Computed values

[r²SCAN+rVV10] La1 S4 V1 (#2): D_calc = 4.11 g/cm³, signed distance to the hull of all other phases (positive above) = 70 meV/atom, E_coh per atom = 5.13 eV/atom, total DOS at the Fermi energy = 0.09 per eV per atom
[r²SCAN+rVV10] Al1 N1 Sn1 (#164): D_calc = 5.32 g/cm³, E_coh per atom = 4.57 eV/atom, total DOS at the Fermi energy = 0.29 per eV per atom